DFT results

| formula | case | theory | remark | vacuum level on the side the polarization points toward minus that on the opposite side [eV] |
|---|---|---|---|---|
| substrate-free film of 4 cation layers cut parallel to (0001) from a wurtzite-type AlN crystal (P63mc) | 2×2 cell, with 3 × (F⁻ added on the positive face and H⁺ added on the negative face) per 33 Å² cell | HSE06 on r²SCAN+rVV10 geometries | not checked against measurements; sensitive to the arrangement of H | 5.02 |
| polar o-phase (Pca21) HfO2 (001) film with 6 layers of metal ions and vacuum on both sides | polar axis c, 1×2 cell, with 3 × (F⁻ added on the positive face and O replaced by F on the negative face) per 52 Å² cell | LDA on r²SCAN+rVV10 geometries | not checked against measurements; it may have no barrier to the lower form; only metastable | -0.59 |